{"compound": "CSe2", "space_group": "P42/mnm", "system": "started as P42/mnm", "method": "r2SCAN+D3(BJ)", "energy of formation [eV/atom]": 0.68}
{"compound": "BaAg2SnSe4", "space_group": "I-42m", "method": "HSE", "energy of formation [eV/atom]": -0.87}
{"compound": "Rb4HfSe4", "space_group": "#121", "method": "GGA-PBEsol", "energy of formation [eV/atom]": -1.18}
{"compound": "Pd6Cu2B", "space_group": "Fm-3m", "method": "mBEEF", "energy of formation [eV/atom]": -0.18}
{"compound": "C28Cl14O6", "space_group": "#14", "method": "PBEsol+D3", "remark": "doubtful: it includes the strain energy of another functional's geometry", "energy of formation [eV/atom]": -0.15}
{"compound": "Mg2AgGaTe3Se", "space_group": "#8", "method": "GGA-PBEsol", "energy of formation [eV/atom]": -0.58}
{"compound": "In2AlAs3", "space_group": "Cmcm", "method": "r²SCAN", "energy of formation [eV/atom]": -0.16}
{"compound": "ScRuAl5", "space_group": "#123", "method": "GGA-PBEsol", "energy of formation [eV/atom]": -0.52}
{"compound": "CdCoO2", "space_group": "#123", "method": "vdW-DF2", "energy of formation [eV/atom]": -0.89}
{"compound": "Zn8SeS3Te4", "space_group": "C2", "method": "GGA-PBEsol", "energy of formation [eV/atom]": -0.56}
{"compound": "Ag7In", "space_group": "#69", "method": "PET-OMAD-S (machine-learned potential)", "energy of formation [eV/atom]": -0.03}
{"compound": "CdCu4In", "space_group": "#216", "method": "GGA-PBEsol", "energy of formation [eV/atom]": -0.01}
{"compound": "UGa", "space_group": "#65", "system": "started as Cmcm", "method": "MACE-MPA-0 (machine-learned potential)", "energy of formation [eV/atom]": 0.07}
{"compound": "LiBaPb3B3N6", "space_group": "#166", "method": "PET-MAD-S 1.6 (machine-learned potential)", "energy of formation [eV/atom]": -0.49}
{"compound": "Sc5TiRu8In2", "space_group": "P2/m", "method": "optB86b-vdW", "remark": "doubtful: it includes the strain energy of another functional's geometry", "energy of formation [eV/atom]": -0.43}
{"compound": "Zn2SeS", "space_group": "P-4m2", "method": "r²SCAN", "energy of formation [eV/atom]": -0.91}
{"compound": "ZnHgSeTe", "space_group": "#156", "method": "r²SCAN", "energy of formation [eV/atom]": -0.42}
{"compound": "Zr6FeMg5", "space_group": "#71", "method": "GGA-PBEsol", "energy of formation [eV/atom]": 0.07}
{"compound": "TiNiAl4", "space_group": "#24", "method": "r²SCAN", "energy of formation [eV/atom]": -0.31}
{"compound": "TiMnPtTl", "space_group": "#216", "method": "PET-OMat-S (machine-learned potential)", "energy of formation [eV/atom]": -0.06}
{"compound": "CoRhF6", "space_group": "#148", "method": "GGA-PBEsol", "energy of formation [eV/atom]": -1.65}
{"compound": "In2Hf2O7", "space_group": "#12", "method": "BLYP", "remark": "doubtful: it includes the strain energy of another functional's geometry", "energy of formation [eV/atom]": -2.65}
{"compound": "PdLi4", "space_group": "#71", "method": "GGA-PBEsol", "energy of formation [eV/atom]": -0.19}
{"compound": "Sr4In2Ge2BiAs", "space_group": "#6", "method": "GGA-PBEsol", "energy of formation [eV/atom]": -0.64}
{"compound": "AgCu3S2", "space_group": "#166", "method": "optB88-vdW", "energy of formation [eV/atom]": -0.05}
{"compound": "V7Cu", "space_group": "#139", "method": "PET-OMat-S (machine-learned potential)", "energy of formation [eV/atom]": 0.05}
{"compound": "Cr5W4", "space_group": "P-3m1", "method": "MS-PBEl", "remark": "doubtful: it includes the strain energy of another functional's geometry", "energy of formation [eV/atom]": 0.12}
{"compound": "ZnCN2", "space_group": "R-3m", "method": "rSCAN", "remark": "doubtful: it includes the strain energy of another functional's geometry", "energy of formation [eV/atom]": -0.12}
{"compound": "MgZrPd2", "space_group": "#65", "method": "HSE", "remark": "doubtful: it includes the strain energy of another functional's geometry", "energy of formation [eV/atom]": -0.77}
{"compound": "Sc4ZnC2Pb", "space_group": "P-6m2", "method": "PET-OMAD-S (machine-learned potential)", "energy of formation [eV/atom]": -0.51}
{"compound": "Ti3Cu4SiGe", "space_group": "P-62c", "method": "GGA-PBEsol", "energy of formation [eV/atom]": -0.43}
{"compound": "La2Zn6SiGe", "space_group": "#38", "method": "PET-OMat-S (machine-learned potential)", "energy of formation [eV/atom]": -0.48}